cadmium magnesium zinc oxide (CdMg<sub>2</sub>Zn<sub>2</sub>O<sub>5</sub>) [Cm, #8] was studied in PBE+D4 (remark: doubtful: it includes the strain energy of another functional's geometry), where its CdZn<sub>4</sub>O<sub>5</sub>–CdMg<sub>4</sub>O<sub>5</sub> mixing energy (Cm endmembers as reference) equals -26.65 meV per atom.